crystal, case, theory, remark, result
a Si vacancy near the interface of pseudomorphic Si0.5Ge0.5 on Si(001), "2.0 Å into the Si from interface 1, at a site bonded to 4 Si, Fermi level at the VBM of Si0.5Ge0.5, against Si", r2SCAN meta-GGA, one site in one model; a nearby site is lower; a lower state of another sort isn't counted; not checked against measurements, formation energy (q = +2) 4.76 eV; formation energy (q = +1) 4.30 eV; formation energy (q = 0) 3.96 eV; formation energy (q = -1) 4.01 eV
one added water molecule (whole or as two hydroxyls) in amorphous In-Ga-Zn oxide (In:Ga:Zn = 2:1:2), "at a site beside a void where it rests at charge 0 as two hydroxyls, with O bonded to Zn at 2.09 Å, In at 2.25 Å, In at 2.29 Å, and O bonded to Zn at 1.95 Å, In at 2.30 Å, Fermi level at the conduction band minimum, against water vapour", r2SCAN meta-GGA, "a learned potential made the glass; not checked against measurements, and a related check on crystals missed; without dispersion; one site in one model", "defect formation energy, q = 0 -1.51 eV"
CH₃C(C)OH* on Cu(111), -, optB88-vdW//rev-vdW-DF2, the same calculation in rev-vdW-DF2 missed its lab check, "ΔE_f (vs. CH₄(g), H₂O(g), H₂(g)) 3.83 eV"
Cl at an interstitial site in amorphous In-Ga oxide (In:Ga = 2:1 at. ratio), "E_F = E_CBM, with respect to ½Cl₂, site geometry at charge -1: chloride ion, d(Cl–In) = 2.44 and 2.74 Å", r2SCAN meta-GGA, a learned potential made the glass; not checked against measurements; one site in one model; includes a lasting rearrangement of the glass, "defect formation energy, q = -1 -0.70 eV"
MoF adsorbed on Mo(110) precovered with 3.6 F per nm², 1.12 nm² cell, r2SCAN+rVV10//rev-vdW-DF2, the same calculation in rev-vdW-DF2 missed its lab check on clean surfaces, "E_form (ref. Mo(s), HF(g), H₂(g)) -0.49 eV; ΔE_ads relative to the clean surface (positive = weaker adsorption) -0.07 eV"
F at an interstitial site in amorphous Ga-Zn oxide (Ga:Zn = 1:5 at. ratio), "site where it relaxes to a fluoride ion in charge state -1, F coordinated to two Zn atoms at 2.03 and 2.05 Å, E_F at the CBM, relative to ½F₂", DD-PBE0, a learned potential made the glass; not checked against measurements; one site in one model, "defect formation energy, q = -1 -3.72 eV"
CH₃CNCH₃ on Al/Rh-terminated RhAl(110), -, RPBE//rev-vdW-DF2, the same calculation in rev-vdW-DF2 missed its lab check, "ΔE_f (vs. CH₄(g), NH₃(g), H₂(g)) 3.74 eV"
SiH₂CH₃ on Co/Si-terminated CoSi(100), -, RPBE//rev-vdW-DF2, the same calculation in rev-vdW-DF2 missed its lab check, "ΔE_f (vs. CH₄(g), SiH₄(g), H₂(g)) -0.24 eV"
adsorbed CHCO on Ru(0001) with preadsorbed O at 11.8 atoms/nm², A = 1.02 nm², RPBE//rev-vdW-DF2, the same calculation in rev-vdW-DF2 missed its lab check on clean surfaces; an adsorbed state may be short-lived, "ΔE_f (vs. CH₄(g), H₂O(g), H₂(g)) 4.37 eV; ΔE_ads relative to the clean surface (positive = weaker adsorption) 1.33 eV"
F on O's site in amorphous InGaZnO4 of low density (5.24 g/cm³), "at an O site originally bonded to Ga at 1.86 Å, Ga at 1.90 Å, Zn at 2.03 Å, Zn at 2.27 Å, Fermi level at the conduction band minimum, against ½F2 and ½O2", HSE06 hybrid DFT, "a learned potential made the glass; not checked against measurements; one site in one model; the ion has left its site, so it's more like an interstitial near a neutral vacancy", "defect formation energy, q = -1 0.58 eV"
an O vacancy near the interface of amorphous HfO2 on amorphous InGa3Zn2O8, "0.2 Å into the amorphous HfO2 from interface 1, at a site bonded to 2 Hf + 1 In, Fermi level at the VBM of amorphous InGa3Zn2O8, against O2 molecules", r2SCAN meta-GGA, one site in one model; includes a wider rearrangement of the stack; a lower structure may be missing; not checked against measurements, formation energy (q = +2) -1.58 eV
oxygen adatom on oxygen-precovered rhodium (211) (7.5 × 10¹⁴ preadsorbed atoms/cm²), A = 1.07 nm², rev-vdW-DF2, this method missed its lab check on clean surfaces, formation energy relative to H₂O(g) and H₂(g) 1.12 eV; ΔE_ads relative to the clean surface (positive = weaker adsorption) 1.02 eV
substitutional chlorine impurity (Cl_O) in an amorphous oxide of In and Zn in the atomic ratio 1:1, "site: O, original bonds: In 2.10/2.14/2.17/2.18 Å, Fermi level: CBM, reference states: ½Cl₂ and ½O₂", DD-PBE0, a learned potential made the glass; not checked against measurements; one site in one model, "defect formation energy, q = +1 2.01 eV"
SiIOH* on Si-terminated Mo₅Si₃(110), -, rev-vdW-DF2, this method missed its lab check, "E_form using H₂O, SiH₄, HI and H₂ gases as references -2.70 eV"
NH2 adsorbed on Si-terminated CoSi2(111), -, RPBE//rev-vdW-DF2, the same calculation in rev-vdW-DF2 missed its lab check, formation energy relative to NH₃(g) and H₂(g) -0.41 eV
substitutional F at the O site in a-InGaZnO with In:Ga:Zn = 3:1:1, "in place of an O atom that was bonded to Ga at 1.85 and 1.95 Å and In at 2.16 Å, Fermi level at the bottom of the conduction band, with 1/2 F₂ and 1/2 O₂ as references", HISS, a learned potential made the glass; not checked against measurements; one site in one model, "defect formation energy, q = +1 -1.75 eV; defect formation energy, q = -1 0.96 eV"
near-interface H_i at the GaN(0001)/Al₂O₃ interface, "0.8 Å into the GaN from interface 2, the N face, (000-1), of GaN against Al2O3, bonded to 1 N at charge +1, bonded to 3 Al at charge -1, Fermi level at the VBM of GaN, against H2 molecules", HSE06 hybrid DFT, "one site in one model; the H stays a proton, with its electrons on the stack's own atoms; not checked against measurements", formation energy (q = 0) 2.56 eV
Pt(CH₂CHCH) adspecies on the Si-terminated (011) surface of PtSi (cell axes b < a < c), -, r2SCAN+rVV10//rev-vdW-DF2, the same calculation in rev-vdW-DF2 missed its lab check, "E_form (ref. Pt(s), CH₄(g), H₂(g)) 2.52 eV"
adsorbed CH₃CH₂CH₂CH₂ on the Mo–Si-terminated t-MoSi₂(110) surface (t = tetragonal), -, RPBE//rev-vdW-DF2, the same calculation in rev-vdW-DF2 missed its lab check, formation energy relative to CH₄(g) and H₂(g) 3.25 eV
"Al(N,N'-dimethylacetamidinate)(CH₃) fragment on Al/Co-terminated CoAl(110)", "Me-amd: N,N'-dimethylacetamidinate", optB88-vdW//rev-vdW-DF2, the same calculation in rev-vdW-DF2 missed its lab check, "formation energy referenced to solid Al and gas-phase CH₄, NH₃ and H₂ 1.86 eV"
substitutional chlorine impurity (Cl_O) in an amorphous oxide of In and Zn in the atomic ratio 5:1, "O position with first-shell In at 2.10, 2.11, 2.15 Å in the undefected host, E_F at the CB minimum, (1/2)Cl₂ and (1/2)O₂ as energy references", HSE06 hybrid DFT, a learned potential made the glass; not checked against measurements; one site in one model; may include the glass's own relaxation; includes a lasting rearrangement of the glass, "defect formation energy, q = -1 4.18 eV"
"H interstitial (H_i) near the interface, nitrided SiO₂ on 4H-SiC polar faces", "1.0 Å into the amorphous SiO2 from interface 2, the C face, (000-1), of 4H-SiC against nitrided SiO2, bonded to 1 O at charge +1, bonded to 1 O at charge -1, Fermi level at the VBM of 4H-SiC, against H2 molecules", r2SCAN meta-GGA, one site in one model; not checked against measurements, formation energy (q = +1) -0.46 eV
O at an interstitial site in amorphous In-Ga-Zn oxide (In:Ga:Zn = 1:1:2 at. ratio), "at a site where it rests at charge 0 as a peroxide ion, with O bonded to Ga at 1.89 Å, Ga at 1.97 Å, and O bonded to Zn at 2.10 Å, In at 2.14 Å, Fermi level at the conduction band minimum, against ½O2", DD-PBE0, "a learned potential made the glass; not checked against measurements, and a related check on crystals missed; a single hole may be bound too weakly; one site in one model", "defect formation energy, q = -1 -0.10 eV"
CHCCH₂O* on Co(0001), -, optB88-vdW//rev-vdW-DF2, the same calculation in rev-vdW-DF2 missed its lab check, "ΔE_f (vs. CH₄(g), H₂O(g), H₂(g)) 3.15 eV"